Calculations on TaW (Cmmm) with Eliashberg theory (on r2SCAN's linear response, with PBEsol's spin-orbit correction) yield a product of λ and the phonons' mean square energy of 136 meV² and a logarithmic mean energy of the phonons that couple in r2SCAN, with any correction for spin-orbit coupling of 15.5 meV.